cyclo[CH(O)CH<sub>2</sub>CH<sub>2</sub>CHCHCH]* + * → cyclo[CCHCH(O)CH<sub>2</sub>CH<sub>2</sub>CH]* + H* over W(110)
functional: rev-vdW-DF2
C-H bond length in the transition state (breaking bond): 1.60 Å
abs(ν<sub>imag</sub>) at the TS, rigid slab: 992 cm⁻¹
net charge on the adsorbate at the saddle point (Bader partitioning): -1.75 e
ZPE(TS) − ZPE(reactant state): -0.14 eV

the reaction Ru(CH2CHCHCH2)(PhEt)* → Ru(CH2CHCHCH)(PhEt)* + H* on Ru(0001) precovered with 7.5 NH per nm², 1.59 nm² cell, PhEt: ethylbenzene
functional: rev-vdW-DF2
C-H bond length in the transition state (breaking bond): 1.53 Å
abs(ν<sub>imag</sub>) at the TS, rigid slab: 916 cm⁻¹
net charge on the adsorbate at the saddle point (Bader partitioning): -0.49 e
ZPE(TS) − ZPE(reactant state): -0.19 eV